DFT results

Q: What does rigid-ion Morse (force field) give for monoclinic ordered Mg0.25Zn0.75O [Pm] (+0.75% biaxial strain in the (010) plane)?
A: The cell volume per atom is 11.9 Å³/atom.

Q: What does PBEsol give for trigonal Y3C2Br [P-3m1] (-0.75% biaxial strain in the (0001) plane)?
A: The cell volume per atom is 18.7 Å³/atom.